DFT results

## MoN4RuTi2 (space group P-6m2)
optB88-vdW results
calculated bandgap: 0.00 eV

## cubic AlSb, +2.4% biaxial strain in (110), no Poisson relaxation
WC results
calculated bandgap: 0.89 eV
expt.: unstrained AlSb (sphalerite, F-43m): band gap 1.58 eV (300 K, indirect)

## AgHf2Pd (space group Fm-3m)
DFT-PBEsol results
density of states within about 0.2 eV of the Fermi energy: 1.063 states/eV per atom
average vF: 3.897 10⁵ m/s

## EuGaRh (space group P4/nmm)
DFT-HSE06 results
cell volume per atom: 23.3 Å^3/atom

## STe5Zn6 (space group Cm)
rVV10 results
cell volume per atom: 27.7 Å^3/atom

## Mn2OSe (space group I-42d), on the lattice of Zn2OSe
DFT-r2SCAN results
remark: without LO-TO splitting
highest-frequency Γ mode without LO–TO splitting: 540 1/cm

## N6Sc5Y (space group Pmmm)
AM05 results
calculated bandgap: 0.00 eV

## beta-Mg2O7P2
DFT-HSE06 results
formation enthalpy: -2.73 eV/atom